Calculated properties

[LAK ΔSCF on r²SCAN geometries] amorphous Ga-Zn oxide (Ga:Zn = 2:1), O atom (neighbours Zn at 1.95 Å (which has 4 O), Ga at 2.02 Å (4 O), Zn at 2.05 Å (4 O), Zn at 2.12 Å (4 O); 3.97 Å from the defect) at an O vacancy (charge +2; the missing O was bonded to 3 Ga; nearest metals Ga at 2.5 Å, Ga at 3.3 Å, Zn at 3.3 Å, Zn at 3.4 Å and Ga at 3.5 Å) (remark: not checked against measurements; a learned potential made the glass; includes a lasting rearrangement of the glass; without the cell's charged background, about 0.2 eV higher per unit of positive charge): core-level O 1s binding-energy shift (relative to its element's mean in the defect-free film) = 0.15 eV
[DFT-r2SCAN] V_O with added H near the a-Al₂O₃/a-In₃GaZn₂O₈ interface, a-Al₂O₃ side of interface 1, d = 1.3 Å (remark: one site in one model; the defect moves or rebonds away from this site; a lower state of another sort isn't counted; a lower structure may be missing; the passivant doesn't stay bonded at the defect; includes a wider rearrangement of the stack; not checked against measurements): binding energy (positive if bound) relative to a free H atom (Fermi level at the VBM of amorphous In3GaZn2O8) = 4.70 eV, binding energy (positive if bound) relative to a free H atom (Fermi level at mid-gap of amorphous In3GaZn2O8) = 4.11 eV, binding energy (positive if bound) relative to a free H atom (Fermi level at the CBM of amorphous In3GaZn2O8) = 3.52 eV
[DFT-PBEsol] SiO₂(101) (α-cristobalite, 4.9 single silanols/nm²), band of the bend of OH bonded to Si and Zn (one mode per cell) at the reacting site before the step Zn-O-H* + Hf(NMe2)4 → Zn-O-Hf(NMe2)3* + HNMe2 (earlier: ZnMe2 binds at O-H and loses Me as CH4, then H2O replaces the grafted group's Me with OH, releasing CH4), computational cell 1.6 nm² in area (remark: not checked against measurements; rough, from few k-points): infrared intensity (per cell, summed over both in-plane directions) = 91 km/mol
[r²SCAN+rVV10] vacancy-compensated Y-doped Hf₀.₅Zr₀.₅O₂ in the antipolar Pbca structure, 12.5% Y on cation sites, 3.12% V_O on O sites, on a (111) polar-phase template at -2% epitaxial strain, in its own energetically favored orientation, one Hf₁₄Zr₁₄Y₄O₆₂ quasirandom configuration: volume per cation site = 33.40 Å³, mean in-plane stress (positive if tensile) = -7.0 GPa